Computed values

Mo<sub>4</sub>Rh in R-3m | MACE-MPA-0 (machine-learned potential) | elastic stiffness constant C<sub>44</sub>: 70.76 GPa | polycrystalline Poisson's ratio ν (Hill average): 0.374 | aggregate compressional wave velocity V<sub>P</sub>: 5.946 km s⁻¹ | transverse sound velocity v<sub>t</sub> of the polycrystalline aggregate: 2.665 km s⁻¹ | Debye temperature Θ<sub>D</sub> from the average sound velocity: 360.2 K
Na<sub>2</sub>PbGeCl<sub>6</sub> in R3 | MACE-MPA-0 (machine-learned potential) | elastic stiffness constant C<sub>44</sub>: 6.24 GPa | polycrystalline Poisson's ratio ν (Hill average): 0.240 | aggregate compressional wave velocity V<sub>P</sub>: 2.365 km s⁻¹ | transverse sound velocity v<sub>t</sub> of the polycrystalline aggregate: 1.383 km s⁻¹ | Debye temperature Θ<sub>D</sub> from the average sound velocity: 148.2 K
Na<sub>2</sub>LaO<sub>6</sub>I in R-3 | MACE-MPA-0 (machine-learned potential) | elastic stiffness constant C<sub>44</sub>: 52.62 GPa | polycrystalline Poisson's ratio ν (Hill average): 0.248 | aggregate compressional wave velocity V<sub>P</sub>: 5.377 km s⁻¹ | transverse sound velocity v<sub>t</sub> of the polycrystalline aggregate: 3.114 km s⁻¹ | Debye temperature Θ<sub>D</sub> from the average sound velocity: 424.8 K
BaCd<sub>2</sub>PtSi in I4mm | PET-OMAD-S (machine-learned potential) | elastic stiffness constant C<sub>44</sub>: 28.72 GPa | polycrystalline Poisson's ratio ν (Hill average): 0.337 | aggregate compressional wave velocity V<sub>P</sub>: 3.410 km s⁻¹ | transverse sound velocity v<sub>t</sub> of the polycrystalline aggregate: 1.690 km s⁻¹ | Debye temperature Θ<sub>D</sub> from the average sound velocity: 198.8 K
Ti<sub>3</sub>NbPd<sub>2</sub> in P4/mmm | PET-OMat-S (machine-learned potential) | elastic stiffness constant C<sub>44</sub>: 52.92 GPa | polycrystalline Poisson's ratio ν (Hill average): 0.381
SrGaP in P3m1 | PET-OMat-S+D3(BJ) (machine-learned potential) | elastic stiffness constant C<sub>44</sub>: 46.45 GPa | polycrystalline Poisson's ratio ν (Hill average): 0.211 | aggregate compressional wave velocity V<sub>P</sub>: 4.538 km s⁻¹ | transverse sound velocity v<sub>t</sub> of the polycrystalline aggregate: 2.747 km s⁻¹ | Debye temperature Θ<sub>D</sub> from the average sound velocity: 314.2 K
YAuZnAl<sub>2</sub> in I4mm | MACE-MPA-0 (machine-learned potential) | elastic stiffness constant C<sub>44</sub>: 49.65 GPa | polycrystalline Poisson's ratio ν (Hill average): 0.318 | aggregate compressional wave velocity V<sub>P</sub>: 4.514 km s⁻¹ | transverse sound velocity v<sub>t</sub> of the polycrystalline aggregate: 2.332 km s⁻¹ | Debye temperature Θ<sub>D</sub> from the average sound velocity: 289.8 K
In<sub>4</sub>P<sub>3</sub>Sb in P3m1 | MACE-MPA-0 (machine-learned potential) | elastic stiffness constant C<sub>44</sub>: 20.15 GPa | polycrystalline Poisson's ratio ν (Hill average): 0.328 | hardness (Vickers, empirical estimate): 3.303 GPa | aggregate compressional wave velocity V<sub>P</sub>: 4.193 km s⁻¹ | transverse sound velocity v<sub>t</sub> of the polycrystalline aggregate: 2.122 km s⁻¹ | Debye temperature Θ<sub>D</sub> from the average sound velocity: 231.0 K